Simulation summary

Calculations on a hydroxyl's O at an O vacancy holding two H (charge +2) in amorphous In-Ga-Zn oxide (In:Ga:Zn = 2:3:1) with HSE06 on r2SCAN geometries (remark: such values missed their lab check; a learned potential made the glass; some sites include a lasting rearrangement of the glass) yield a site-averaged magnitude of C_Q for ¹⁷O (8 sites) of 6.00 MHz, a 8-site minimum of the magnitude of C_Q = eQV_zz/h for O-17 of 4.84 MHz, a highest absolute value of C_Q(¹⁷O) across 8 sites of 7.50 MHz and a site-to-site variation in the absolute ¹⁷O quadrupole coupling constant C_Q (1σ, 8 sites) of 0.82 MHz. Calculations on a hydroxyl's O at interstitial H (charge -1; with two electrons trapped on metals) in amorphous In-Ga-Zn oxide (In:Ga:Zn = 3:2:1) with HSE06 on r2SCAN geometries (remark: such values missed their lab check; a learned potential made the glass; most sites may ionize in a larger cell; some sites aren't minima in HSE06; some sites include a lasting rearrangement of the glass; most sites are probably less stable than at charge +1) yield a mean magnitude of the nuclear quadrupole coupling constant C_Q of ¹⁷O over the 3 sites bonded to 3 In of 5.36 MHz, a mean magnitude of the ¹⁷O quadrupolar coupling constant C_Q over the 6 sites coordinated by 1 In and 1 Ga of 6.22 MHz and an average absolute quadrupolar coupling constant C_Q of O-17, 3 sites bonded to 1 In, 1 Ga and 1 Zn of 5.54 MHz. Calculations on the O atom (of those within 4 Å) whose 1s level changes most at an O vacancy holding two H (charge 0) in amorphous Ga-Zn oxide (Ga:Zn = 1:1) with DFT (r2SCAN) (remark: such values missed their lab check; a learned potential made the glass; some sites include a lasting rearrangement of the glass) yield a site-averaged magnitude of C_Q for ¹⁷O (8 sites) of 4.79 MHz, a 8-site minimum of the magnitude of C_Q = eQV_zz/h for O-17 of 2.53 MHz, a highest absolute value of C_Q(¹⁷O) across 8 sites of 5.54 MHz and a site-to-site variation in the absolute ¹⁷O quadrupole coupling constant C_Q (1σ, 8 sites) of 1.06 MHz. Calculations on the O atom (of those within 4 Å) whose 1s level changes most at an O vacancy (charge 0) in amorphous In₂O₃ (a-In₂O₃) with HSE06 on r2SCAN geometries (remark: such values missed their lab check; a learned potential made the glass; most sites may ionize in a larger cell; some sites aren't minima in HSE06; some sites include a lasting rearrangement of the glass) yield a site-averaged magnitude of C_Q for ¹⁷O (21 sites) of 3.69 MHz, a 21-site minimum of the magnitude of C_Q = eQV_zz/h for O-17 of 1.47 MHz, a highest absolute value of C_Q(¹⁷O) across 21 sites of 6.13 MHz, a site-to-site variation in the absolute ¹⁷O quadrupole coupling constant C_Q (1σ, 21 sites) of 1.42 MHz, a mean magnitude of the nuclear quadrupole coupling constant C_Q of ¹⁷O over the 8 sites bonded to 3 In of 5.09 MHz and a mean magnitude of the nuclear quadrupole coupling constant C_Q of ¹⁷O over the 13 sites bonded to 4 In of 2.82 MHz. With HSE06 on r2SCAN geometries, we obtain for the O atom (of those within 4 Å) whose 1s level changes most at an O vacancy holding one H (charge +1) in amorphous InGaZnO4 of low density (4.75 g/cm³) (remark: such values missed their lab check; a learned potential made the glass; some sites include a lasting rearrangement of the glass) a site-averaged magnitude of C_Q for ¹⁷O (24 sites) of 4.23 MHz, a 24-site minimum of the magnitude of C_Q = eQV_zz/h for O-17 of 1.82 MHz, a highest absolute value of C_Q(¹⁷O) across 24 sites of 6.10 MHz and a site-to-site variation in the absolute ¹⁷O quadrupole coupling constant C_Q (1σ, 24 sites) of 1.48 MHz.